r2SCAN+rVV10 run on α-cristobalite SiO2(101) surface with 4.9 single silanol groups per nm², band of the bend of OH bonded to Si (the higher in wavenumber of 2 such; one mode per cell) at the reacting site after the step O-H* + HfCp2Cl2 → O-Hf(C5H5)2Cl* + HCl, 1.6 nm² cell (remark: such values missed their lab check in r2SCAN+rVV10; the product may have lower forms) finished: harmonic vibrational frequency = 1023 cm⁻¹, ν̃_harm with H replaced by ²H = 783 cm⁻¹